{"compound": "amorphous SiO2 with a surface OH concentration of 4.1 per nm²", "system": "reaction O-H* + O-Hf(OH)3* → (O)2Hf(OH)2* + H2O (condensation; following O-H* + HfCl4 → O-HfCl3* + HCl and then O-HfCl3* + H2O → O-HfCl2(OH)* + HCl and then O-HfCl2(OH)* + H2O → O-HfCl(OH)2* + HCl and then O-HfCl(OH)2* + H2O → O-Hf(OH)3* + HCl; the grafted Hf is bonded to one O and one OH of the surface), lateral cell area of 1.45 nm²", "method": "transition-state theory on HSE06-D3(BJ)//r2SCAN+rVV10", "remark": "not checked against measurements; may be largely strain; one patch of a glass that a learned potential made; the products lie above the transition state", "log10 of the rate constant of crossing the barrier in s⁻¹ (100 °C)": 6.5, "log10 of the rate constant of crossing the barrier in s⁻¹ (200 °C)": 7.6, "log10 of the rate constant of crossing the barrier in s⁻¹ (300 °C)": 8.4, "log10 of the rate constant of crossing the barrier in s⁻¹ (400 °C)": 8.9}
{"compound": "gas-phase reaction GeMe2(OH)2 → GeMe(OH)2 + Me", "method": "ωB97M-V//PBE0-D3(BJ)", "bond dissociation enthalpy at 298 K [kJ/mol]": 334.9, "Gibbs energy of reaction at 298 K and 1 bar [kJ/mol]": 285, "Gibbs energy of reaction at 500 K and 1 bar [kJ/mol]": 250, "Gibbs energy of reaction at 700 K and 1 bar [kJ/mol]": 216}
{"compound": "β-Si3N4(0001) with 6.0 NH2 and 6.0 NH per nm²", "system": "C atom (in C2F3O2, which has no bond to the surface; bonded to 2 O and C) of reacted CF3COOH (split into C2F3O2 (with no bond to the surface) and H (on N)), coverage 0.67 per nm²", "method": "HSE06 ΔSCF on r2SCAN+rVV10 geometries", "remark": "not checked against measurements; other products may be lower; less sure, as electrons probably drifted into a level that the hole pulls down", "core-level C 1s binding-energy shift (relative to C bonded to 2 O and C in gaseous CF3COOH) [eV]": -4.04}
{"compound": "Si(100)-(2×1) with H-Si-Si-H surface dimers (one H per dimer atom)", "system": "reaction Si-H* + HfCp(OMe)3 → Si-OMe* + HfH(C5H5)(OMe)2 (HfCp(OMe)3 = (cyclopentadienyl)trimethoxohafnium), slab cell with a surface area of 1.18 nm²", "method": "rev-vdW-DF2//r2SCAN+rVV10", "remark": "r2SCAN+rVV10 missed its lab check on barriers; the saddle covers only part of the step", "activation barrier (from the adsorbed state) [eV]": 0.65, "transition-state energy (relative to the separated reactants) [eV]": 0.13}
{"compound": "low-density amorphous InGaZnO4 (5.24 g/cm³)", "system": "Ga atom (bonded to 4 O at 1.84 to 1.86 Å), non-defective cell, melt-quench realization 6", "method": "LAK on r2SCAN geometries", "remark": "such values missed their lab check; a learned potential made the glass", "quadrupole coupling C_Q of ⁷¹Ga [MHz]": 10.5}
{"compound": "freestanding HfO2 membrane with (011) faces and 8 cation layers, derived from the polar oIII polymorph (Pca2_1)", "system": "c as the polar axis, 3 O removed from each side per 37 Å² cell, 2 F added for every O removed", "method": "r2SCAN+rVV10", "remark": "not checked against measurements", "mean bond length of O bound to 3 cations (at the polarization's negative face) [Å]": 2.07, "mean Bader charge of O bound to 3 cations (at the polarization's negative face) [e]": -1.28}
{"compound": "Ge(100)-(2×1), with one OH and one H on each dimer, and every OH on the same side of the row", "system": "reaction O-H* + SiMe3(NMe2) → O-SiMe3* + HNMe2 (first ligand exchange), 1.28 nm² cell", "method": "r2SCAN+rVV10", "H-N distance at the transition state (a bond that the reaction forms) [Å]": 1.04, "Si-O distance at the transition state (a bond that the reaction forms) [Å]": 2.28, "O-H distance at the transition state (a bond that the reaction breaks) [Å]": 1.73, "Si-N distance at the transition state (a bond that the reaction breaks) [Å]": 1.92, "lower bound on the transition state's imaginary frequency [cm-1]": 101}
{"compound": "amorphous Al2O3 with 7.2 OH per nm²", "system": "(dimethylamino)dimethyl(3,3,3-trifluoropropyl)silane adsorbed, 1.11 nm² cell", "method": "transition-state theory on HSE06-D3(BJ)//r2SCAN+rVV10", "remark": "not checked against measurements; one patch of a glass that a learned potential made; the slab has a lower form", "Arrhenius activation energy of molecular desorption (250 °C) [eV]": 1.19, "log10 of the rate constant of molecular desorption in s⁻¹ (150 °C)": 6.8, "log10 of the rate constant of molecular desorption in s⁻¹ (250 °C)": 9.6, "log10 of the rate constant of molecular desorption in s⁻¹ (350 °C)": 11.4, "log10 of the rate constant of molecular desorption in s⁻¹ (450 °C)": 12.7}
{"compound": "CCHCHCHC(ads) → CCHCHCC(ads) + H(ads) on the Ir(211) surface", "method": "RPBE//rev-vdW-DF2", "activation barrier from the adsorbed reactant [eV]": 0.91}
{"compound": "free-standing GaS monolayer with an Sn adatom", "method": "r2SCAN+rVV10", "remark": "not checked against measurements", "formation energy when neutral (from α-Sn) [eV]": 2.64}
{"compound": "bare Ru(0001)", "system": "reaction HfCp(NMe2)3 → Hf(C5H5)(NMe2)2* + NMe2* (HfCp(NMe2)3 = (cyclopentadienyl)tris(dimethylamido)hafnium) at a full inhibitor layer of CF3COOH (bound by CF3COOH → C2O2F3* + ½ H2; 6.3 per nm²), 1.57 nm² cell, gas at 10 Pa", "method": "transition-state theory on r2SCAN+rVV10", "remark": "not checked against measurements; a surface atom is drawn up, over an unknown barrier; from a constrained structure, not a true saddle; its electronic state is in doubt; the adsorbed precursor is ionized, so this holds only at about one per cell; the top may be a constrained point on the way into the layer; with estimated vibrations", "log10 of the prefactor of the reaction from the adsorbed state in s⁻¹ (250 °C)": 8.4, "log10 of the rate constant of the reaction from the adsorbed state in s⁻¹ (250 °C)": -52.7}
{"compound": "SiCl4(ads) → SiCl3(ads) + Cl(ads) on the Mo(321) surface", "method": "RPBE//rev-vdW-DF2", "remark": "further bonds break past the saddle; the reactant is unbound in this method, so this means little", "activation barrier from the adsorbed reactant [eV]": 0.13}
{"compound": "parallel bilayer of BN in Ab Ab stacking", "system": "ε_biaxial = +4%, registry given bottom first, anions in caps", "method": "r2SCAN+rVV10", "remark": "not checked against measurements", "energy relative to Ab Bc stacking [meV per unit cell]": 32.62, "interlayer spacing between the facing atomic planes [Å]": 3.622}
{"compound": "hafnium zirconate (HfZrO4)", "space_group": "Pc", "system": "chromium at the hafnium position, ordered alloy, lowest-energy configuration for each charge state", "method": "DFT (r2SCAN)", "remark": "the supercell may bias an open shell's anisotropy; not checked against measurements", "slope of the formation energy with tensile biaxial strain in the (001) plane (charge 0) [meV/%]": 32, "slope of the formation energy with tensile strain under uniaxial stress along [100] (charge 0) [meV/%]": -26}
{"compound": "an O vacancy with added F near the interface of amorphous Al2O3 on amorphous InGaZn4O7", "system": "0.7 Å into the amorphous Al2O3 from interface 1", "method": "DFT (r2SCAN)", "remark": "one site in one model; includes a wider rearrangement of the stack; a lower structure may be missing; not checked against measurements", "passivation reaction energy (negative if exothermic) exchanging atoms with F2 molecules (Fermi level at mid-gap of amorphous InGaZn4O7) [eV]": -3.72, "passivation reaction energy (negative if exothermic) from HF, releasing 1/2 H2 (Fermi level at mid-gap of amorphous InGaZn4O7) [eV]": -0.90}
{"compound": "gas-phase reaction CH3CN → CH2CN + H", "method": "ωB97M(2)//PBE0-D3(BJ)", "reaction enthalpy at 298 K [kJ/mol]": 406.0}
{"compound": "SiC(11-20) (4H polytype, otherwise H-capped)", "system": "band of the antisymmetric deformation of SiH3 bonded to C (the lower in wavenumber of 2 such; one mode per cell) at the reacting site after the step SiH4(g) → SiH3* + H* (at two bonded surface atoms (bare Si and bare C)), A_cell = 1.1 nm²", "method": "DFT (PBEsol)", "remark": "the product may have lower forms", "harmonic wavenumber [cm-1]": 892}
{"compound": "Si_i near the SiO2/Si3N4 interface", "system": "6.6 Å into the amorphous Si3N4 from interface 2, bonded to 4 N at charge +4, bonded to 1 H + 2 N + 1 Si at charge -2, Fermi level at the VBM of amorphous Si3N4, against Si", "method": "DFT (r2SCAN)", "remark": "one site in one model; includes a wider rearrangement of the stack; the defect moves or rebonds away from this site; not converged with the cell's size; not checked against measurements", "formation energy (charge +4) [eV]": -2.91, "formation energy (charge -2) [eV]": 5.21}
{"compound": "hydrogen interstitial close to the amorphous Al2O3/amorphous InGaZnO4 interface", "system": "within amorphous InGaZnO4, 1.7 Å off interface 2, attached to 1 O in charge state q = +1, to 1 In in charge state q = -1", "method": "HISS", "remark": "one site in one model; shallow levels aren't counted", "stable charge across the gap of amorphous InGaZnO4 [e]": 1}
{"compound": "gaseous CoBr", "system": "name: cobalt monobromide", "method": "PBE0-D3(BJ)//ωB97X-D3(BJ)", "remark": "not checked against measurements", "adiabatic ionization energy [eV]": 8.46, "vertical electron affinity [eV]": 1.41}
{"compound": "scandium-doped ZrO2 in the polar Pca2_1 phase, Sc on 6.25% of cation sites with compensating V_O on 1.56% of O sites", "system": "(111) film, biaxial strain ε = 0%, one quasi-random cation arrangement in a Zr30Sc2O63 cell", "method": "DFT (LDA)", "remark": "not checked against measurements", "mean static permittivity (at fixed strain)": 24.5, "static permittivity normal to the film (at fixed strain)": 24.3, "mean optical permittivity": 5.44, "static permittivity along the long axis a (at fixed strain)": 21.0, "static permittivity along b (at fixed strain)": 26.0, "static permittivity along the polar axis c (at fixed strain)": 26.6}
{"compound": "TiC", "space_group": "Fm-3m", "system": "slip by 1/6[-1-12] on (111)", "method": "PBEsol on r2SCAN geometries", "remark": "not checked against measurements; the energy rises all the way to the end", "unstable stacking fault energy (relaxed only along the normal) [mJ/m²]": 2936}
{"compound": "copper dialuminide (CuAl2)", "space_group": "I4/mcm", "system": "freestanding 0.99-nm-thick (110)-oriented thin film, atomic layers: 9, termination: Al on both faces, as-cut spacing to next Al layer: 1.35 Å, adsorbate: ordered N on top face, coverage: 4.9 atoms/nm²", "method": "PBEsol on rescaled r2SCAN geometries", "density of states at the Fermi level (per atom of the conductor) [states/(eV atom)]": 0.366}
{"compound": "Co adatom on freestanding h-BN monolayer with a B vacancy, biaxially stretched by 4%", "system": "in its adsorbed configuration", "method": "r2SCAN+rVV10", "remark": "this method missed its lab check", "distance from the sheet's mid-plane [Å]": 0.04}